First-principles data

Within ωB97M-V//ωB97X-D3(BJ), the encounter complex for gas-phase conversion of AlHF2 and BH3 into AlH2F and BH2F by ligand exchange (singlet) (remark: not checked against measurements) is found to have an enthalpy at 298 K with respect to the infinitely separated reactants of -142.9 kJ/mol.